- HfZrN (space group No. 65), C_N center (next to 4 Hf and 2 Zr), 1/8 substitution: r²SCAN density of states within about 0.4 eV of the Fermi energy 0.430 states/eV per atom